gallium monophosphide (GaP), C atom occupying a Ga lattice site, charge +1
functional: r2SCAN meta-GGA
displacement of C from the lattice site: 0.00 Å

gaseous As(SH)2, name: bis(sulfanyl)arsenic
functional: ωB97M-V//ωB97X-D3(BJ)
As 4p share of the orbital emptied by vertical ionization: 67 %
S 3p share of the orbital emptied by vertical ionization: 32 %
root-mean-square radius of the orbital emptied by vertical ionization: 1.9 Å

methyl-terminated OSG (SiCOH) with Me/Si ≈ 0.33 (Si$_{30}$C$_{10}$O$_{55}$H$_{30}$ cell), one CH4 molecule, at one cell's lowest site, centred 3.07 Å from the nearest atom of the undisturbed glass, closest contact H to H 2.87 Å
functional: rev-vdW-DF2 on r2SCAN+rVV10 geometries
remark: not checked against measurements; the glass is a bond-switching model
solution energy (from the free gas, negative if bound): -0.35 eV

Cu$_2$Te$_2$Tl (I4/mmm), r2SCAN structure
functional: DFT (PBEsol)
product ρλ of resistivity and mean free path (constant mean free path, along a): 18.3 ×10⁻¹⁶ Ω m²
product ρλ of resistivity and mean free path (constant mean free path, along c): 84.1 ×10⁻¹⁶ Ω m²
product ρλ of resistivity and mean free path (constant mean free path, from the conductivity's mean over directions): 24.7 ×10⁻¹⁶ Ω m²

CH$_3$F adsorbed on the fluorinated α-Al$_2$O$_3$(0001) surface with a bridging F density of 15.3 nm⁻², coverage 0.73 per nm², intact
functional: ωB97M-V//r2SCAN+rVV10
remark: not checked against measurements
adsorption energy (negative if bound): -0.20 eV

scission of surface-bound CH$_3$C(CH$_3$)NCCH$_2$ into surface-bound CH$_3$C(CH$_3$)NC and CH$_2$ on the Ni/Si termination of NiSi(111)
functional: harmonic transition-state theory on rev-vdW-DF2
remark: this method missed its lab check on barriers
log10 of the forward rate constant in s⁻¹ (200 °C): 5.6
log10 of the forward rate constant in s⁻¹ (300 °C): 7.0
log10 of the forward rate constant in s⁻¹ (400 °C): 7.9
log10 of the backward rate constant in s⁻¹ (300 °C, per site at unit coverages): 3.7

indium monophosphide (InP) (F-43m), shifted (110) antiphase boundary, after sliding sideways from the ideal structure
functional: PBEsol on r2SCAN geometries
remark: not checked against measurements
fault energy: 553 mJ/m²

ZnEt2 adsorbed on bare bixbyite In2O3(111), coverage 0.56 per nm², reacted: split into ZnC2H5 (on O) and C2H5 (on O), 1 Zn-C bond opened
functional: RPBE-D3//r2SCAN+rVV10
remark: not checked against measurements; electrons probably enter the slab's conduction band, so it's sensitive to the cell and method; other products may be lower
reactive adsorption energy from the gas (negative if exothermic): -2.40 eV

Ru(0001)-(2×2) with 0.25 ML of O in hcp sites, surface Ru atom (bonded to 9 Ru, and to O of the adsorbate; 1.2 Å below the adsorbate-free surface's top heavy atom) beside intact adsorbed CF3COOH, coverage 0.99 per nm²
functional: r2SCAN ΔSCF on r2SCAN+rVV10 geometries
remark: its lab check passed, but had no case like this
core-level Ru 3d5/2 binding energy (from the Fermi level, calibrated to one measured line): 279.73 eV
core-level Ru 3d5/2 binding-energy shift (relative to the substrate's own line): -0.27 eV
initial-state part of the Ru 3d5/2 shift (relative to the substrate's own line): -0.23 eV
final-state (screening) part of the Ru 3d5/2 shift (relative to the substrate's own line): -0.04 eV

GeCl$_4$ adsorbate on a bare silicon (100) substrate, p(2×2) buckled-dimer surface, coverage 0.85 per nm², reacted: split into GeCl2 (on Si) and 2 × Cl (on Si), 2 Ge-Cl bonds opened
functional: rev-vdW-DF2//r2SCAN+rVV10
remark: the same calculation in r2SCAN+rVV10 missed its lab check; other products may be lower
reactive adsorption energy from the gas (negative if exothermic): -4.89 eV

N on Se's site beside a vacancy of Se across the layer in free-standing monolayer 2H-WSe2
functional: HSE06 hybrid DFT
most stable charge with Fermi level in mid gap: 0.00 e
highest stable charge: 1 e
lowest stable charge: -1 e

SiOCH, modeled as methylated amorphous SiO$_2$ with 2.8 Si-CH$_3$ and 1.4 OH per nm², reaction O-H* + SiH3Cl → O-SiH3* + HCl, 1.45 nm² cell
functional: r2SCAN+rVV10
remark: not checked against measurements; one patch of a glass that a learned potential made; the slab may have a lower form
reaction energy (from the separated reactants to the adsorbed products): -0.43 eV
reaction energy (from the separated reactants to the separated products): -0.17 eV
desorption energy of the gaseous product: 0.25 eV

AlN (10-10) face with all top aluminum sites singly occupied by NH$_2$ and all top nitrogen sites singly occupied by hydrogen, surface N atom (bonded to 2 H and Al, and to Al of the adsorbate; donating 2 H bonds to N; level with the adsorbate-free surface's top heavy atom) beside the adsorbed product of the step N-H* + AlCl3 → N-AlCl2* + HCl, coverage 1.08 per nm²
functional: HSE06 ΔSCF on r2SCAN+rVV10 geometries
remark: its lab check passed, but had no case like this; the product may have lower forms
core-level N 1s binding energy (from the vacuum level of the adsorbate-free surface, calibrated to one measured line): 402.93 eV
core-level N 1s binding-energy shift (relative to the substrate's own line): 1.99 eV

monoclinic hafnium(IV) oxide (P2$_1$/c), Lu atom occupying a Hf lattice site, in its lowest form at each charge
functional: HSE06 hybrid DFT
remark: not checked against measurements
relaxation volume (charge -1, Fermi level at the valence band top): 5.3 Å³
relaxation volume (charge -1, Fermi level at the conduction band bottom): 5.3 Å³
slope of the formation energy with tensile biaxial strain in the (001) plane (charge -1, Fermi level at the valence band top): -128 meV/%
slope of the formation energy with tensile strain under uniaxial stress along [100] (charge -1, Fermi level at the valence band top): -68 meV/%

amorphous indium gallium zinc oxide with an atomic ratio of In:Ga:Zn = 1:3:6, In atom (bonded to 4 O; to 5 O without the defect; 2.82 Å from the defect) at an O vacancy (charge 0; the missing O was bonded to 1 In, 1 Ga and 2 Zn; nearest metals Ga at 1.7 Å, Zn at 1.7 Å, Zn at 1.9 Å, In at 2.8 Å and Ga at 3.5 Å)
functional: r2SCAN meta-GGA
remark: not checked against measurements; a learned potential made the glass; with the core hole its sign may differ
initial-state In 1s binding-energy shift (relative to its element's mean in the defect-free film): 0.42 eV
initial-state In 1s binding-energy shift (relative to the same atom without the defect): 0.13 eV

wurtzite ZnO co-doped with Li (16.7% of cation sites) and Al (16.7% of cation sites), stress-free, one quasi-random Zn32Li8Al8O48 cell
functional: r2SCAN+rVV10
density: 4.857 g/cm³
effective polar phonon frequency (perpendicular to c): 406 cm-1
effective polar phonon frequency (along c): 392 cm-1

Te adatom on a freestanding 2H-WS$_2$ monolayer
functional: HSE06 hybrid DFT
most stable charge with Fermi level in mid gap: 0.00 e
only stable charge: 0.00 e

amorphous InGaZnO$_4$ with a low mass density of 4.75 g cm⁻³, O atom (bonded to 1 Ga and 2 Zn at 1.87 to 1.98 Å), defect-free, quenched sample 4
functional: HSE06 on r2SCAN geometries
remark: such values missed their lab check; a learned potential made the glass
quadrupole coupling C_Q of ¹⁷O: 4.66 MHz

aqueous conversion of [Bi(HO2)2(H2O2)(OH)] (distorted seesaw, singlet, ligand bound by 2 O and 1 OH, protonated at O ×3 and coordinated O) to [Bi(HO2)2(H2O2)(OH)(H2O)] (square pyramidal, singlet, ligand bound by 2 O and 1 OH, protonated at O ×3 and coordinated O), balanced by liquid water; ligand, in any protonation state: peroxide
functional: ωB97M-V/SMD//B3LYP-D4 with no outer waters
remark: not checked against measurements
standard Gibbs energy change at 25 °C: 13.0 kJ/mol

free-standing defect-free H-phase MoS$_2$ monolayer with one Pd adatom, at 6% biaxial tensile strain, where it lands
functional: r2SCAN+rVV10
remark: this method missed its lab check
distance from the sheet's mid-plane: 2.68 Å

isolated neutral H–Ne diatomic system, lowest electronic state found, classical scattering by the repulsive part of the potential, H striking Ne at rest, by laboratory energy
functional: scalar-relativistic r2SCAN
remark: not checked against measurements
nuclear stopping cross section (at 105 eV): 3.86 eV Å²
nuclear stopping cross section (at 315 eV): 4.84 eV Å²
nuclear stopping cross section (at 1050 eV): 4.52 eV Å²

β-Si3N4(0001) with 6.0 OH and 6.0 NH per nm², reaction O-H* + Hf(OiPr)4 → O-Hf(OiPr)3* + iPrOH (Hf(OiPr)4 = tetraisopropoxohafnium), 1.50 nm² cell
functional: r2SCAN+rVV10
remark: the slab has a lower form
Bader charge of the reacting H atom at the transition state: 0.65 e
Bader charge of the reacting Hf atom at the transition state: 2.67 e

CF$_2$O_ads on tungsten (110)
functional: rev-vdW-DF2
remark: some starts fell apart, so it may be short-lived
zero-point energy change on adsorption: -0.05 eV
net Bader charge on the adsorbate: -1.25 e
work function change on adsorption (one adsorbate per 1.14 nm²): 0.25 eV
highest harmonic wavenumber of the adsorbate: 953 cm-1

substitutional Cl on Al sites at the (112)[1-10] symmetric tilt grain boundary of θ-phase CuAl$_2$, one solute atom per 0.83 nm²
functional: RPBE
remark: not checked against measurements; the solute relaxes over 1 Å off that site
segregation energy from a substitutional site in bulk CuAl2 (negative if bound) (most stable site): -0.83 eV